DFT results

We ran LDA on TiReS3Se (P3m1, No. 156) (-3% biaxial strain in the (0001) plane) (remark: doubtful) and found that its density of states within about 0.4 eV of the Fermi energy is 0.634 states/eV per atom.